DFT results

Task: estimate the r2SCAN+rVV10 result for a free-standing (011) film of 8 cation layers cut from polar orthorhombic (Pca21) HfO2 (polar axis c, with 1 NH3 taken up on each face per 37 Å² cell) (remark: not checked against measurements; it may have no barrier to the lower form; only metastable).
Answer: average bond length d_avg in cation layer 7 counted from the face on the positive side of the polarization 2.122 Å and average bond length d_avg in cation layer 8 counted from the face on the positive side of the polarization 2.099 Å

Task: estimate the r2SCAN+rVV10 result for a free-standing (011) film of 8 cation layers cut from polar orthorhombic (Pca21) Hf0.5Zr0.5O2 (polar axis c, Hf and Zr in alternate planes, with 1 × (O replaced by N on the positive face and O replaced by F on the negative face) per 37 Å² cell) (remark: not checked against measurements).
Answer: average bond length d_avg in cation layer 7 counted from the face on the positive side of the polarization 2.142 Å and average bond length d_avg in cation layer 8 counted from the face on the positive side of the polarization 2.080 Å

Q: What does r2SCAN+rVV10 give for a slab model of the orthorhombic Pca21 ZrO2 (001) surface (free-standing, 8 cation layers) (polar axis [001], positive face: F⁻ added, negative face: O → F, 1 each per 27 Å²) (remark: not checked against measurements)?
A: The average bond length d_avg in cation layer 7 counted from the face on the positive side of the polarization is 2.149 Å and the average bond length d_avg in cation layer 8 counted from the face on the positive side of the polarization is 2.101 Å.